DFT results

| crystal | system | functional | remark | core-level I 3d5/2 binding energy (from the Fermi level, calibrated to one measured line) [eV] |
|---|---|---|---|---|
| bare Co(0001) slab | I atom (bonded to Hf, and to 3 Co of the surface) of intact adsorbed HfI4, adsorbed at an areal density of 1.19/nm² | PBEsol ΔSCF on r2SCAN+rVV10 geometries | its lab check passed, but had no case like this | 620.00 |
| bare TiN(100) | I atom (bonded to H, and to Ti of the surface) of intact adsorbed HI, coverage 0.86 per nm² | PBEsol ΔSCF on r2SCAN+rVV10 geometries | its lab check passed, but had no case like this; at best metastable, as a reacted form is lower | 621.20 |
| bare CoSi2(111), ending in a Si-Co-Si trilayer | I atom (bonded to Ti, and to Co and Si of the surface; one of 2 alike) of intact adsorbed TiI4, coverage 0.91 per nm² | PBEsol ΔSCF on r2SCAN+rVV10 geometries | its lab check passed, but had no case like this; partly dissociated, with a bond stretched by over 18%; at best metastable, as a reacted form is lower | 619.79 |
| bare Ru(0001) slab | I atom (bonded to Ti, and to Ru of the surface; one of 2 alike) of intact adsorbed TiI4, adsorbed at an areal density of 0.99/nm² | RPBE ΔSCF on r2SCAN+rVV10 geometries | its lab check passed, but had no case like this; partly dissociated, with a bond stretched by over 18%; at best metastable, as a reacted form is lower | 619.68 |